Simulation summary

Q: What does HSE06@PBE give for ZnHgMgS3(11-20) surface (space group P3m1, no. 156) (6.0 Å film)?
A: The electron affinity is 3.64 eV.

Q: What does HSE06@PBE give for AlLaH6(11-20) surface (space group R-3m, no. 166) (12.9 Å film)?
A: The electron affinity is 2.63 eV.

Q: What does revTPSS give for the (100) surface of HfGeO4 (space group Cmmm) (9.8 Å film)?
A: The electron affinity is 7.02 eV.

Task: estimate the DFT (LDA) result for a sheet of BN.
Answer: electron affinity 1.48 eV

Q: What does rev-vdW-DF2 give for a 2D sheet of PbSe (space group Cmcm, no. 63) (2 layers)?
A: The electron affinity is 3.56 eV.
Measurements on PbSe (Fm-3m) find an electron affinity of 4.2 eV.

Q: What does DFT (r2SCAN) give for the (010) surface of In3AsSb2 (space group Imm2) (6.8 Å film)?
A: The electron affinity is 4.40 eV.

Task: estimate the DFT (LDA) result for AlGa3PAs3(11-20) surface (space group R3m, no. 160) (6.0 Å film).
Answer: electron affinity 5.05 eV

Q: What does DFT (r2SCAN) give for SnHfO4(010) surface (space group P21/c, no. 14) (4.8 Å film)?
A: The electron affinity is 5.15 eV.